pristine molybdenum (110) substrate, C atom (in C4H4S; bonded to H and 2 C, and to Mo of the surface; C-C 1.43 to 1.44 Å, C-surface Mo 2.25 Å) of reacted thiophene (rearranged), areal coverage of 0.89 per square nanometer / r2SCAN ΔSCF on r2SCAN+rVV10 geometries (remark: not checked against measurements; other products may be lower) / core-level C 1s binding-energy shift (relative to C bonded to H and 2 C in gaseous thiophene, after adding the adsorbate-free surface's work function): -1.54 eV / initial-state part of the C 1s shift (relative to C bonded to H and 2 C in gaseous thiophene, after adding the adsorbate-free surface's work function): 1.45 eV / final-state (screening) part of the C 1s shift (relative to C bonded to H and 2 C in gaseous thiophene, after adding the adsorbate-free surface's work function): -2.99 eV
Si(100)-(2×1), with one Cl on each dimer atom, C atom (in C2H5; bonded to 3 H and C) of reacted GaEt3 (split into C4H10ClGa (with Cl from the slab, with no bond to the surface) and C2H5 (on Si)), coverage 0.85 per nm² / HSE06 ΔSCF on r2SCAN+rVV10 geometries (remark: not checked against measurements; other products may be lower) / C 1s CLS (zero at C attached to 3 H and C in gas-phase Et3Ga): -0.69 eV
(2×2)-O/Ru(0001) (0.25 ML, hcp hollow), C atom (bonded to H, 2 C and Ru; C-C 1.41 Å, C-Ru 2.25 Å; one of 6 alike) of intact adsorbed (benzene)(1,3-cyclohexadiene)ruthenium, areal coverage of 0.99 per square nanometer / PBEsol ΔSCF on r2SCAN+rVV10 geometries (remark: not checked against measurements) / core-level C 1s binding-energy shift (relative to C bonded to H, 2 C and Ru in gaseous Ru(C6H6)(chd), 1.41, 1.42 and 2.24 Å from its heavy neighbours, after adding the adsorbate-free surface's work function): -0.06 eV
amorphous SiO<sub>2</sub> with 4.1 OH groups/nm², C atom (in C2H8NOSi; bonded to 3 H and N; one of 2 alike) of the adsorbed product of the step O-SiH(NMe2)2* + H2O → O-SiH(NMe2)(OH)* + HNMe2 (earlier: SiH(NMe2)3 binds at O-H and loses NMe2 as HNMe2), areal coverage of 0.69 per square nanometer / PBEsol ΔSCF on r2SCAN+rVV10 geometries (remark: not checked against measurements; one small patch, and a learned potential made the glass; the surface is metastable, as it has a lower form; the product may have lower forms) / C 1s core-level shift (CLS) referenced to C with 3 H and one N as bonded neighbors in the free tris(dimethylamino)silane (3DMAS) molecule: 0.17 eV
hydroxylated monoclinic HfO2(-111), with 2.3 terminal OH and 2.3 bridging OH per nm², C atom (bonded to H, 2 C and Ru, and to Hf of the surface) of intact adsorbed RuCp2, coverage 0.76 per nm² / PBEsol ΔSCF on r2SCAN+rVV10 geometries (remark: not checked against measurements) / core-level C 1s binding-energy shift (relative to C bonded to H, 2 C and Ru in gaseous RuCp2): -0.44 eV
amorphous Al<sub>2</sub>O<sub>3</sub> with 7.2 OH groups/nm², C atom (bonded to H and 2 C; C-C 1.38 to 1.43 Å; one of 4 alike) of intact adsorbed MgCp2, areal coverage of 0.90 per square nanometer / r2SCAN ΔSCF on r2SCAN+rVV10 geometries (remark: not checked against measurements; one small patch, and a learned potential made the glass; the surface is metastable, as it has a lower form; partly dissociated, with a bond stretched by over 18%; a bond of the surface opens) / C 1s binding energy minus that of C bonded to H, 2 C and Mg in gaseous MgCp2: -1.62 eV / initial-state part of the C 1s shift (relative to C bonded to H, 2 C and Mg in gaseous MgCp2): -0.71 eV / final-state (screening) part of the C 1s shift (relative to C bonded to H, 2 C and Mg in gaseous MgCp2): -0.91 eV
OH-terminated m-ZrO<sub>2</sub>(-111) (4.5 bridging OH nm⁻²), C atom (in C6H17N2OZr; bonded to 3 H and C; one of 2 alike) of the adsorbed product of the step O-Zr(NEtMe)3* + H2O → O-Zr(NEtMe)2(OH)* + HNEtMe (earlier: Zr(NEtMe)4 binds at O-H and loses NEtMe as HNEtMe), areal coverage of 0.75 per square nanometer / r2SCAN ΔSCF on r2SCAN+rVV10 geometries (remark: not checked against measurements; the product may have lower forms) / core-level C 1s binding-energy shift (relative to C bonded to 3 H and C in gaseous Zr(NEtMe)4): -0.34 eV / initial-state part of the C 1s shift (relative to C bonded to 3 H and C in gaseous Zr(NEtMe)4): 0.35 eV / final-state (screening) part of the C 1s shift (relative to C bonded to 3 H and C in gaseous Zr(NEtMe)4): -0.69 eV
β-Si3N4(10-10) with 4.5 NH2 and 4.5 NH per nm², C atom (in C6H18HfN3; bonded to 3 H and N; one of 6 alike) of the adsorbed product of the step N-H* + Hf(NMe2)4 → N-Hf(NMe2)3* + HNMe2, coverage 0.76 per nm² / HSE06 ΔSCF on r2SCAN+rVV10 geometries (remark: not checked against measurements; the product may have lower forms) / C 1s binding energy shift relative to C bonded to 3 H and one N in gas-phase TDMAH: -1.54 eV